## trigonal Ti₂AgAl₃ (P3m1)
DFT (r2SCAN) results
lattice constant a: 2.926 Å
lattice constant c: 13.50 Å

## BaAgSi (Immm), (100) surface, 6.7 Å film
DFT (PBEsol) results
calculated band gap: 0.00 eV

## orthorhombic Pd₂In (Pnma), (001)-oriented surface, 4.1 Å thick
HSE12s results
remark: doubtful: it includes the strain energy of another functional's geometry
surface energy: 1.29 J/m²

## trigonal Hf₄ZrSe₅Te₅ (P3m1), neutral vacant Se site (VSe) (site 3 of 5), 45-site supercell, all Δμ = 0 relative to the elemental phases
DFT-LDA results
remark: doubtful: it includes the strain energy of another functional's geometry
formation energy: 3.33 eV

## monoclinic Ge₆Si₅C₃ (Cm), neutral C-on-Ge antisite (CGe) (site 3 of 6), 28-site supercell, all Δμ = 0 relative to the elemental phases
DFT (r2SCAN) results
formation energy: 1.52 eV

## Ag2HgBr4 (I-42m), (101) surface, 5.4 Å film
r²SCAN+SOC results
remark: doubtful: it includes the strain energy of another functional's geometry
surface energy: 0.11 J/m²

## rhombohedral In₃AlAs₄ (R3̄m), neutral Al-on-In antisite (AlIn) (site 1 of 2), 32 atoms/cell
optB88-vdW results
density of states within about 0.4 eV of the Fermi level: 0.480 states/eV per atom

## rhombohedral Ti₆NbMoC₄ (R3m), neutral vacant Ti site (VTi) (site 1 of 2), 24-site supercell, all Δμ = 0 relative to the elemental phases
hybrid DFT (HSE06) results
remark: doubtful: it includes the strain energy of another functional's geometry
formation energy: 4.28 eV

## BaMg2AgSi (I4mm), (100) surface, 6.8 Å film
rev-vdW-DF2 results
density of states within about 0.2 eV of the Fermi level: 0.638 states/eV per atom

## cubic Ni₇Ge (Fm3̄m), Si on the Ge site (SiGe), 1/4 substitution
DFT (r2SCAN) results
lattice constant a: 7.004 Å
mean distance from the doped site to its 12 nearest neighbours: 2.448 Å
change in volume per atom: -0.774 %

## CaMg2Ir (Cmcm), Ag substituting for Mg, 1 in 16
DFT (r2SCAN) results
lattice constant a: 4.248 Å
lattice constant b: 10.27 Å
lattice constant c: 8.020 Å
mean distance from the doped site to its 12 nearest neighbours: 3.111 Å
change in volume per atom: -0.786 %

## Al2AsSb (P3m1), (11-20) surface, 10.4 Å film
DFT-LDA results
remark: doubtful: it includes the strain energy of another functional's geometry
surface energy: 0.64 J/m²

## trigonal Co₂Ga₂Sn (P3̄m1)
DFT (PBEsol) results
bulk modulus: 145 GPa

## GdVO₄, (100) film, ca. 7 Å thick, outermost oxygen exchanged for selenium
PBEsol+DMFT results
largest lasting moment of a d shell in the paramagnet: 0.000 μB
largest instantaneous moment of a d shell: 1.552 μB

## hexagonal RuNi₂Cu (P6̄m2), neutral vacant Ru site (VRu), 36 atoms/cell
DFT (PBEsol) results
density of states within about 0.4 eV of the Fermi level: 1.252 states/eV per atom

## trigonal RhCoCu₂Al₆ (P3m1), Hg on the Al site (HgAl) (next to 6 Al, 1 Co, 1 Cu and 3 Rh), 1/18 substitution
WC results
remark: doubtful: it includes the strain energy of another functional's geometry
substitution energy: 1.16 eV